Calculated properties

## Pd₃Pt₄In (No. 12)
r2SCAN results
reflectance at 450 nm: 63 %
reflectance at 550 nm: 69 %
reflectance at 633 nm: 72 %
reflectance at 650 nm: 72 %